When the (001) surface of PtNiZn3 (C2/c) (4.3 Å film) is calculated with vdW-DF-cx, the calculated band gap is 0.00 eV.